[DFT (PBEsol)] HfZrN2 in P4/mmm (remark: doubtful): average electron speed at the Fermi level = 10.20 10⁵ m/s
[r2SCAN meta-GGA] TaWC2 in C2/m, +4.5% shear strain between [001] and [010]: mean NN distance = 2.156 angstrom, min. C–1NN distance = 2.100 angstrom, largest C–ligand distance in the first coordination shell = 2.318 angstrom
[r2SCAN meta-GGA] Sr3NiRhO6 (strontium nickel rhodium oxide) in R-3c: total magnetic moment per atom = 0.16 μ_B/atom
[r2SCAN meta-GGA] In5GaSe6 (indium gallium selenide), 2D sheet (remark: doubtful): ionization potential = 6.22 eV